DFT results

formula & symmetry & theory & magnetic moment [μB per atom] \\
\hline
monoclinic SnCrTlS$_4$ & P2/m & r2SCAN+rVV10 & 0.00 \\
tetragonal TaScC$_2$ & P4/mmm & r2SCAN meta-GGA & 0.00 \\
La2Al2I & P63/mmc & r2SCAN+rVV10 & 0.00 \\
orthorhombic ZrB$_2$O$_4$F$_2$ & Fmm2 & HSE06 hybrid DFT & 0.00 \\